Calculated properties

As measured, unstrained MnPd (CuAuI type, P4/mmm) has an ordered moment of 4.4 μB (for Mn, 298 K, neutron diffraction). HSE06 hybrid DFT gives L10 MnPd (+2% [001] uniaxial strain) a DOS within ~0.4 eV of E<sub>F</sub> of 0.242 states/eV per atom, a highest Γ-point phonon frequency of the simulation cell of 209.4 cm⁻¹, a largest atomic spin magnetic moment of 4.521 Bohr magnetons, a strain energy E<sub>s</sub> of 1.939 meV atom⁻¹ and a σ<sub>uniaxial</sub> (tensile > 0) of 1.894 GPa.
DFT (PBEsol) gives AuAsS (space group Pnma, orthorhombic) (using the CuAsS cell parameters) a DOS within ~0.4 eV of E<sub>F</sub> of 0.211 states/eV per atom.
rVV10 predicts that Co<sub>2</sub>PdPtNi<sub>8</sub> (space group C2/m, monoclinic) has a DOS within ~0.4 eV of E<sub>F</sub> of 1.400 states/eV per atom, a near-E<sub>F</sub> spin polarization of -64.61 % and a largest atomic spin magnetic moment of 1.775 Bohr magnetons.
DFT (PBEsol) predicts that Ni<sub>3</sub>AuIn<sub>8</sub> (space group Pm-3m, cubic) has a DOS within ~0.4 eV of E<sub>F</sub> of 0.431 states/eV per atom and a highest Γ-point phonon frequency of the simulation cell of 190.4 cm⁻¹.
r2SCAN meta-GGA gives NiPd<sub>2</sub>O<sub>4</sub> (space group Cmmm, orthorhombic) a DOS within ~0.4 eV of E<sub>F</sub> of 0.587 states/eV per atom and a highest Γ-point phonon frequency of the simulation cell of 556.2 cm⁻¹.
HISS gives SnPbGe<sub>2</sub> (space group P3m1, trigonal) a DOS within ~0.4 eV of E<sub>F</sub> of 0.042 states/eV per atom.
HISS gives Al2SnGeSe3S (space group Cm) a DOS within ~0.4 eV of E<sub>F</sub> of 0.211 states/eV per atom.
DFT-LDA gives Y<sub>2</sub>ZrZn<sub>3</sub> (space group C2/m, monoclinic) a DOS within ~0.4 eV of E<sub>F</sub> of 0.939 states/eV per atom.
DFT (PBEsol) predicts that AgPS (space group Pnma) (at 3 GPa) has a DOS within ~0.4 eV of E<sub>F</sub> of 0.067 states/eV per atom.
DFT (PBEsol) predicts that Mg<sub>2</sub>CdSc<sub>6</sub>In<sub>3</sub> (space group C2/m, monoclinic) (-1.2% equibiaxial strain in (100)) has a DOS within ~0.4 eV of E<sub>F</sub> of 0.890 states/eV per atom, a strain energy E<sub>s</sub> of 1.975 meV atom⁻¹ and a half-trace of the in-plane stress tensor (compression negative) of -1.367 GPa.
DFT-LDA gives Y<sub>6</sub>In<sub>2</sub>GaP<sub>3</sub> (space group C2/m, monoclinic) (+1% equibiaxial strain in (010)) a DOS within ~0.4 eV of E<sub>F</sub> of 0.521 states/eV per atom.
r2SCAN meta-GGA predicts that BaCo<sub>2</sub>O<sub>6</sub> (space group P-31m, trigonal) has a DOS within ~0.4 eV of E<sub>F</sub> of 0.380 states/eV per atom, a near-E<sub>F</sub> spin polarization of -97.81 %, a highest Γ-point phonon frequency of the simulation cell of 681.7 cm⁻¹ and a largest atomic spin magnetic moment of 1.116 Bohr magnetons.